DFT results

Crystal; Symmetry; Theory; Result
Ge2 Ni4 Si1 Sn1 Ti3; Imm2; r2SCAN; "ρ 7.109 g/cm³; mean nearest-neighbor separation 2.395 Å; a 3.809 Å; b-axis length 6.549 Å; length of lattice vector c 12.56 Å; average nearest-neighbor distance around Si (CN = 6) 2.286 Å"
CdIn2SnAs3P; Cm; r2SCAN; "ρ 5.368 g/cm³; mean nearest-neighbor separation 2.581 Å; a 8.593 Å; b-axis length 8.588 Å; length of lattice vector c 7.374 Å; cell angle beta (conventional cell) 125.4 degrees"
Ti2CoIr3; Pmn21; PBEsol; "ρ 14.76 g/cm³; mean nearest-neighbor separation 2.585 Å; a 3.821 Å; b-axis length 5.264 Å; length of lattice vector c 8.180 Å; average nearest-neighbor distance around Ir (CN = 12) 2.688 Å"
Mg1 O8 Sr2 V2; R-3m; HSE06; "ρ 4.078 g/cm³; mean nearest-neighbor separation 1.828 Å; a 5.639 Å; length of lattice vector c 19.05 Å; average nearest-neighbor distance around Sr (CN = 6) 2.631 Å; average nearest-neighbor distance around Mg (CN = 6) 2.361 Å"
La1 Lu3 Ni4 Sn2; Amm2; r2SCAN; "ρ 9.691 g/cm³; mean nearest-neighbor separation 2.680 Å; a 3.618 Å; b-axis length 10.49 Å; length of lattice vector c 10.26 Å; average nearest-neighbor distance around La (CN = 6) 2.864 Å"
Cd1 O3 V1; P-1; rev-vdW-DF2; "ρ 4.905 g/cm³; mean nearest-neighbor separation 1.836 Å; a 3.518 Å; b-axis length 4.964 Å; length of lattice vector c 8.278 Å; mean nearest-neighbour (NN) separation for cadmium 2.299 Å"
Cd2 S1 Se4 Te1 Zn4; Cm; HSE06; "ρ 5.237 g/cm³; mean nearest-neighbor separation 2.482 Å; a 21.63 Å; b-axis length 4.156 Å; length of lattice vector c 7.195 Å; cell angle beta (conventional cell) 109.4 degrees"
Br6 In1 Tl1 Zr1; R3; r²SCAN+rVV10; "ρ 5.151 g/cm³; mean nearest-neighbor separation 2.781 Å; a 7.484 Å; length of lattice vector c 17.74 Å; average nearest-neighbor distance around Tl (CN = 9) 3.567 Å; average nearest-neighbor distance around In (CN = 9) 3.573 Å"